Compound  Space group  Case  Theory  Remark  Result  measured
NpSi3  #123  biaxially strained by +1.6% in the (001) plane  HSE06  -  average DOS within approximately ±0.4 eV of the Fermi level 0.424 states/eV per atom; max. atomic spin moment ms 3.245 μB; strain-induced change in total energy 6.606 meV per atom; average in-plane stress (tensile positive) 3.276 GPa  -
Co4PdPt3  Cm  +1.5% shear strain between [100] and [010]  PBEsol  -  average DOS within approximately ±0.2 eV of the Fermi level 0.949 states/eV per atom; DOS spin polarization near EF -70.09 %; max. atomic spin moment ms 1.902 μB; τ 1.241 GPa  -
yttrium monoselenide  #186  -  SevenNet-l3i5 (machine-learned potential)  doubtful: it relaxed to a cell whose proportions differ from the given one's by over 8%  isotropic shear modulus μ (Hill approximation) 10.34 GPa; polycrystalline Young's modulus (Hill) 29.08 GPa; energy relative to the rock-salt phase 458.9 meV per atom; νH 0.407; polycrystalline longitudinal sound velocity 3.849 km/s; shear sound speed (polycrystalline) 1.525 km/s  -
bismite (bismuth oxide)  -  +4.5% (001) biaxial strain, out-of-plane dimension fixed  HSE06  -  calculated bandgap energy 3.41 eV  unstrained Bi2O3 (α, monoclinic, P21/c): band gap 2.8 eV